DFT results

## BaMn2O6 in #123, double counting: fixed, bands: pbesol, kelvin: 600
PBEsol+DMFT at 600 K with a fixed double counting results
magnetic ions' share of the states at the poorer edge of the gap by DMFT, taken as 0 if there is no gap or a wide band sets it: 0.00 %
mean lasting moment of the Mn atoms by DMFT: 1.71 μB

## NbV3Cr4Al4 in P-3m1, (11-21) surface
r²SCAN results
surface energy: 2.27 J/m2

## Ge2Mo3 in #139
r²SCAN results
volume: 15.3 Å³/atom

## N2TiZn in #8
r²SCAN results
magnetic moment: 0.00 μB/atom

## Au2TcTl5 in #150, no spin
r²SCAN results
density: 11.82 g/cm³
cohesive energy: 2.90 eV/atom
states at Fermi level: 0.541 per eV per atom

## Cl7Cs2Mn in #139
HSE06 results
volume: 32.3 Å³/atom

## CuF7LiV in #15
r²SCAN+U results
remark: not an altermagnet, but too close in energy to one to be ranked
spin polarisation of a current along its best direction: 0.00 %
largest altermagnetic splitting: 0.00 eV
mean altermagnetic splitting: 0.000 eV

## O4TaTi in #109
r²SCAN+U results
largest atomic moment: 0.68 μB
magnetisation: 0.00 T
lead of parallel spins over the best other order: -2 meV per magnetic atom